Formula	Symmetry	Theory	Remark	Mixing enthalpy with respect to R-3m SrGeH6 and R-3m SrSiH6 [meV/atom]
GeH12SiSr2	R-3m	SCAN	doubtful: the cell and its end members may not have kept one structure	0.989